Eu3As2S8 (space group R-3c) was studied in r²SCAN+rVV10, where its mean atoms-in-molecules (AIM) charge on Eu equals 1.58 e, its mean atoms-in-molecules (AIM) charge on As equals 1.13 e and its mean atoms-in-molecules (AIM) charge on S equals -0.88 e. the sodium palladium iridium oxide Na<sub>4</sub>Pd<sub>3</sub>IrO<sub>8</sub> (space group C2/m, no. 12) was studied in DFT-r2SCAN, where its mean atoms-in-molecules (AIM) charge on Na equals 0.87 e, its mean atoms-in-molecules (AIM) charge on Pd equals 1.01 e, its mean atoms-in-molecules (AIM) charge on Ir equals 1.78 e and its mean atoms-in-molecules (AIM) charge on O equals -1.04 e.